DFT results

* fluorinated anatase TiO2(001) with 4.7 terminal F per nm², etch step HBr(g) → Br (on 1 Ti) + H (on 1 O), with the surface's Ti-F formed (HBr splitting its H-Br bond, starting over Ti and O), 1.28 nm² cell: rev-vdW-DF2//r2SCAN+rVV10 (remark: not checked against measurements; a higher saddle may lie on the way; the saddle covers only a later part of the step) barrier height measured from the adsorbed state 0.25 eV, ETS relative to the separated reactants 0.01 eV, overall activation energy, taken as the largest climb from any state to a later one 0.25 eV
* HfO2 (amorphous, 6.7 surface OH per nm²), Ti atom (bonded to 4 I, and to 2 O of the surface) of intact adsorbed TiI4, coverage 0.84 per nm²: r2SCAN on r2SCAN+rVV10 geometries (remark: one small patch, and a learned potential made the glass) Bader effective charge of titanium in the ground state 1.93 e
* As_Ga near the Al2O3/As-terminated In0.5Ga0.5As(001) interface, 5.5 Å into the In0.5Ga0.5As from interface 1, the upper As-terminated (001) face of In0.5Ga0.5As against Al2O3: HSE06 hybrid DFT (remark: one site in one model; this method missed its lab check) (+2/+1) charge transition level above the VBM of In0.5Ga0.5As 0.08 eV, (+1/0) charge transition level above the VBM of In0.5Ga0.5As 0.23 eV
* clean (-111) face of ZrO2 in the monoclinic phase, F atom (bonded to W; F-W 1.83 Å; one of 2 alike) of intact adsorbed WF6, coverage 0.75 per nm²: r2SCAN ΔSCF on r2SCAN+rVV10 geometries (remark: its lab check passed, but had no case like this; at best metastable, as a reacted form is lower; less sure, as electrons probably drifted into a level that the hole pulls down) F 1s core-level binding energy (CLBE, from the surface's pre-adsorption vacuum level, aligned to one measured peak) 691.10 eV